crystal  method  remark  thermochemical threshold energy at 0 K [eV]
gas-phase DEA reaction NbO(NH2)2 + e⁻ → Nb(NH2)2⁻ + O  r2SCAN-D4//ωB97X-D3(BJ)  not checked against measurements  7.68
dissociative electron ionisation of an isolated IrI2 molecule into IrI⁺, atomic iodine and 2 outgoing electrons  CCSD(T)//ωB97X-D3(BJ)  not checked against measurements; includes a large, rough spin-orbit shift  11.25